DFT results

the reaction CH2CH(CH2)O* → CH2CHO* + CH2* on Mo(110) | r2SCAN+rVV10//rev-vdW-DF2 (remark: not checked against measurements) | ΔE_rxn (species adsorbed separately): -0.39 eV
transfer of a cyclo[CCHCHCHCH] ligand from Nb(cyclo[CCHCHCHCH])(CO)4* to the Si-terminated NbSi2(10-12) surface, leaving Nb(CO)4* | optB88-vdW//rev-vdW-DF2 (remark: this method puts whole depositions too far uphill; the surface itself rearranges) | ΔE_rxn (species adsorbed separately): -0.72 eV
conversion of adsorbed CCHCH2CHC and adsorbed oxygen into adsorbed CCHCHCHC and adsorbed OH on Ir(111) | optB88-vdW//rev-vdW-DF2 (remark: not checked against measurements) | ΔE_rxn (species adsorbed separately): 0.34 eV
non-crystalline SiO2, reaction Si-O + H2 → Si-H + H-O of one molecule with one Si-O bond, at one 1.65 Å bond picked for a low transition state, with the attacked Si bonded to 4 O, and the leaving O to 2 Si at an angle of 157° to the bond | r2SCAN on r2SCAN+rVV10 geometries (remark: the same calculation in r2SCAN+rVV10 missed its lab check on reaction energies; a learned potential made the glass) | reaction energy ΔE referenced to the isolated molecule and the bare glass, negative if favorable: 0.35 eV
the reaction Ru(CH3)(Cp)* → Ru(Cp)* + CH3* on Ru(0001) | rev-vdW-DF2 (remark: this method puts whole depositions too far uphill) | ΔE_rxn (species adsorbed separately): -0.47 eV
B–H bond scission of BH* to B* + H* over Rh(111) | optB88-vdW//rev-vdW-DF2 (remark: not checked against measurements) | ΔE_rxn (species adsorbed separately): 0.24 eV
(0001) surface of β-Si3N4 with 6.0 NH2 nm⁻² and 6.0 NH nm⁻², etch step (*N)2(*NH)SiF + ClF3(g) → (*N)2SiF2 + *NH(ClF2) (ClF3 breaking the Si-N back bond (to *NH)), 1.50 nm² cell | rev-vdW-DF2//r2SCAN+rVV10 (remark: not checked against measurements) | reaction energy from the separated reactants to the product: 1.62 eV
clean W(110) surface, reaction HfI4 → HfI3* + I* at a full inhibitor layer of pyridine (bound by pyridine → C5H4N* + ½ H2; 4.7 per nm²), 1.48 nm² cell | rev-vdW-DF2//r2SCAN+rVV10 (remark: not checked against measurements; the inhibitors move aside, over an unknown barrier) | reaction energy to the adsorbed products, relative to the separated reactants: 0.30 eV
Nb(110) with 0.8 Br per nm² on its terrace, etch step *Nb + *Br → NbBr(g) (the Nb is an adatom, and takes Br from the terrace), 1.23 nm² cell | r2SCAN+rVV10 (remark: not checked against measurements) | reaction energy to the adsorbed products, before desorption: 0.20 eV
splitting of surface-bound AlH(acac) into AlH and acac adsorbates on the Al3Sc(111) surface terminated by aluminum and scandium, acac: acetylacetonate | rev-vdW-DF2 (remark: this method puts whole depositions too far uphill) | ΔE_rxn (species adsorbed separately): 0.14 eV
scission of surface-bound CH3C(C)CH into surface-bound CH3CC and CH on the Al/Ni termination of NiAl(110) | optB88-vdW//rev-vdW-DF2 (remark: not checked against measurements) | ΔE_rxn (species adsorbed separately): 0.16 eV
SiCH3* + H* → CH4* + Si* on an Si-terminated CoSi2(111) slab | RPBE//rev-vdW-DF2 (remark: not checked against measurements) | ΔE_rxn (species adsorbed separately): 0.40 eV
the reaction SiHF3* → SiHF2* + F* on Si-terminated hexagonal MoSi2(10-11) | optB88-vdW//rev-vdW-DF2 (remark: not checked against measurements; the surface itself rearranges; a pose with a barely broken bond is lower) | ΔE_rxn (species adsorbed separately): -0.01 eV
porous methylated silica glass (SiCOH) containing two CH3 groups per three Si (modeled by Si27C18O45H54), reaction Si-O + HCl → Si-Cl + H-O of one molecule with one Si-O bond, mean over 3 typical bonds | rev-vdW-DF2 on r2SCAN+rVV10 geometries (remark: the same calculation in r2SCAN+rVV10 missed its lab check on reaction energies; the glass is a bond-switching model) | reaction energy ΔE referenced to the isolated molecule and the bare glass, negative if favorable: 0.47 eV
Cl-terminated Si(100)-(2×1), one Cl per surface dimer atom, reaction PH3 → PH2* + H* (opening one of the surface's Si-Si bonds), 1.18 nm² cell | rev-vdW-DF2//r2SCAN+rVV10 (remark: not checked against measurements) | reaction energy to the adsorbed products, relative to the separated reactants: 0.43 eV
the reaction CH3C(C)CH* → CH3CCH* + C* on Al/Co-terminated CoAl(110) | rev-vdW-DF2 (remark: not checked against measurements) | ΔE_rxn (species adsorbed separately): -0.51 eV